DFT results

| compound | symmetry | system | theory | result |
|---|---|---|---|---|
| sodium tellurate(IV) | Cc, No. 9 | - | r²SCAN | ρ 4.12 g/cc; cohesion energy 3.72 eV/atom |
| Zn2Mo3O8 | P213 | - | r²SCAN | magnetization M 0.00 μ_B/atom |
| BaLaSi4 | I-4m2, No. 119 | - | PBEsol | logarithmic average phonon frequency ω_log 19.5 meV; λ_L (clean limit) 61 nm; ξ_clean 233 nm; relative width of the superconducting gap distribution on the Fermi surface 29 %; λ × mean-squared phonon energy 323 meV² |
| Ca7Mg5O24Te4 | R3, No. 146 | - | r²SCAN | ε(0) 26.0 |
| BrClSi | P21/m, No. 11 | temperature: 300, carriers: holes, doping: 19 | r2SCAN's bands with HSE06's correction to the gap (with spin-orbit coupling) | calculated fundamental gap including spin–orbit effects 2.65 eV |
| Bi2Ca | Cmcm, No. 63 | - | r2SCAN, for the best-conducting or the mean polarisation | lowest plasmon energy (best-conducting or mean polarization) 12.78 eV |
| Rb2TlAgF6 | Fm-3m | - | the Bethe-Salpeter equation (on r2SCAN's bands) | energy of the lowest singlet exciton relative to the lowest triplet 104.2 meV; S_1 exciton binding energy (BSE) 0.704 eV |
| rocksaline MgN2W | - | - | r2SCAN+rVV10 | electron density-of-states effective mass 2.96 m_e; electron effective mass in the lightest direction 0.35 m_e; electron effective mass in the heaviest direction 16.27 m_e; splitting between the lowest and next conduction bands at the conduction band minimum 0.00 eV; density of states effective mass of holes m_dh 0.44 m_e; lowest hole effective mass in any crystal direction 0.30 m_e |